According to optB88-vdW, La$_2$Ru$_2$GeSi [P4mm, tetragonal] has a density of states within about 0.4 eV of the Fermi level of 0.690 states/eV per atom.
At the HSE06 level, the (10$\bar{1}$0) facet of La$_2$Pd$_3$Zn$_6$ [P$\bar{6}$2m, hexagonal] (thickness t = 6.6 Å) (remark: doubtful: it includes the strain energy of another functional's geometry) shows a surface energy of 1.08 J/m2.
At the HSE06 level, Cs3KCl4 [Cmmm] shows a theoretical widest gap near the Fermi level of 6.080 eV and a theoretical gap between filled and empty levels of 6.080 eV.
At the r2SCAN level, Sn substituting for Sb (site 2 of 3) in In2Al2PSb3 [P1] (1 in 12) shows a substitution energy of 1.18 eV.
According to HSE06, an Al$_{\mathrm{Ga}}^{0}$ center (next to 1 Al and 1 Ga) in La$_3$Ga$_3$Al [P$\bar{1}$, triclinic] (28-atom simulation cell) has a density of states within about 0.4 eV of the Fermi level of 0.538 states/eV per atom.
At the HSE06+D3(BJ) level, a S$_{\mathrm{Sn}}^{0}$ center (site 2 of 2) in Nb$_2$Sn$_2$S$_7$Se [P3m1, trigonal] (36-atom simulation cell) shows a density of states within about 0.4 eV of the Fermi level of 0.281 states/eV per atom.
According to PBEsol, KAuCdS2 [P2/c] has an electron effective mass of 0.40 m_e.
According to PBEsol, a Zr$_{\mathrm{Hf}}$ center (10-fold site) in Hf$_2$PtGa$_2$ [C2/m, monoclinic] (1 in every 12 substituted) has a substitution energy of -0.20 eV.
According to SevenNet-0 (machine-learned potential), NaHf$_3$O$_6$ [Cm, monoclinic] has a volume of 12.9 Å³/atom.
At the HSE12 level, the (10$\bar{1}$0) facet of Zr$_3$CoNi$_2$Al$_3$ [P$\bar{6}$2m, hexagonal] (thickness t = 11.7 Å) shows a theoretical band gap of 0.00 eV.
At the AM05 level, Zr$_3$AlN [Cmcm, orthorhombic] (remark: doubtful: it includes the strain energy of another functional's geometry) shows a formation energy of -1.04 eV/atom.
According to MS-B86bl, Sb substituting for Sn (site 1 of 2) in GdRu4Sn6 [I-42m] (16.7% Sb) has a spin polarisation near the Fermi level of -4.60 %, a net spin moment of the cell of 7 μB and a largest spin moment on one atom of 6.862 μB.
At the LDA level, Sc$_6$AsS$_5$ [C2/m, monoclinic] shows a density of states within about 0.4 eV of the Fermi level of 0.446 states/eV per atom.
At the HSE06 level, a Zn$_{\mathrm{Hg}}$ center in stannite Cu$_2$HgGeTe$_4$ [I$\bar{4}$2m, tetragonal] (1 in every 4 substituted) (remark: doubtful: it includes the strain energy of another functional's geometry) shows a substitution energy of -0.52 eV.
According to rMS-RPBEl, the (100) surface of Li4OBr2 [I4/mmm] (5.8 Å film) (remark: doubtful: it includes the strain energy of another functional's geometry) has a surface energy of 0.28 J/m2.
According to LDA, the (110) facet of SnTe$_3$ [P4/mmm, tetragonal] (thickness t = 15.7 Å) (remark: doubtful) has a density of states within about 0.2 eV of the Fermi level of 0.352 states/eV per atom.
At the r²SCAN+D3(BJ) level, a sheet of ZrSnSe4 [Pmn21] (3 layers) shows a density of states within about 0.2 eV of the Fermi level of 0.186 states/eV per atom.
At the r²SCAN+SOC level, a Bi$_{\mathrm{Au}}$ center in alpha-TiAu (1 in every 16 substituted) (remark: doubtful: it includes the strain energy of another functional's geometry) shows a substitution energy of 1.58 eV.
At the HSE06 level, the (100) facet of Pd$_2$CuAl [I4/mmm, tetragonal] (thickness t = 6.0 Å) shows a work function of 4.52 eV.
At the r2SCAN level, a (100) film of Mo2RuNi (about 8 Å thick ({110} on the underlying tetragonal axes)) shows a density of states within about 0.2 eV of the Fermi level of 0.839 states/eV per atom.
According to r²SCAN-L, AgTeCl$_5$F [I4mm, tetragonal] (remark: doubtful: it includes the strain energy of another functional's geometry) has an energy of mixing from AgTeF6 and AgTeCl6 in the Fm-3m structure of 3.079 meV/atom.
According to PBEsol, a Mo$_{\mathrm{W}}$ center (site 4 of 4) in NbW$_4$AlN$_6$ [P3m1, trigonal] (doped with 25% molybdenum) has a density of states within about 0.4 eV of the Fermi level of 0.594 states/eV per atom.
According to MS-B86bl, TaSn$_2$S$_4$Se$_2$ [P$\bar{3}$m1, trigonal] has a density of states within about 0.4 eV of the Fermi level of 0.229 states/eV per atom.
According to HSE06, a Sb$_{\mathrm{Bi}}$ center (site 2 of 4) in GeBi$_4$S$_7$ [Cm, monoclinic] (1 in every 12 substituted) (remark: doubtful: it includes the strain energy of another functional's geometry) has a substitution energy of 0.22 eV.